PBE+D3(BJ) predicts that WMoSe₂Te₂ in P3m1, no. 156 (remark: doubtful) has an average high-frequency dielectric constant of 15.84 and a long-wavelength refractive index n∞ averaged over polarisation directions of 3.980.
rigid-ion Morse (force field) gives MgZrO₃ in Cm, no. 8 (biaxial ε∥ = -1.2%, (001) plane) an average volume per atom of 12.0 Å3/atom.
WC predicts that Cs5RbCl6 in P2/m has a bulk modulus of 21 GPa.
DFT-PBE gives Ni₂SiAl in P4/mmm, no. 123 (lattice fixed to that of Ni₂GaAl) a calculated band gap of 0.00 eV.